First-principles data

crystal	case	theory	remark	result
Si2H6 on MnP-type RhSi(011) (axes b < a < c), Si termination, precovered with 8.8 Cl per nm²	lateral cell area: 1.58 nm²	optB88-vdW//rev-vdW-DF2	the same calculation in rev-vdW-DF2 missed its lab check on clean surfaces; an adsorbed state may be short-lived	binding energy to the surface (negative if bound) -0.43 eV
CO2 adsorbed on single-layer WS2 without a substrate	associative (non-dissociative) adsorption at 0.72 nm⁻²	ωB97M-V//r2SCAN+rVV10	not checked against measurements	ΔE_ads (negative means binding) -0.20 eV
ZrCp(NMe2)3 adsorbed on fluorinated anatase TiO2(101), with 5.2 terminal F and 5.2 bridging F per nm²	coverage 0.86 per nm², intact	r2SCAN+rVV10	not checked against measurements; the gap nearly closes, so it's sensitive to the cell and method	ΔE_ads (negative means binding) -1.77 eV
CH3OH on O/Mo(110) at an O precoverage of 8.0 atoms/nm²	lateral cell area: 1.12 nm²	r2SCAN+rVV10//rev-vdW-DF2	the same calculation in rev-vdW-DF2 missed its lab check on clean surfaces	binding energy to the surface (negative if bound) -1.06 eV; shift in adsorption energy vs. the clean surface (positive if weaker) -0.09 eV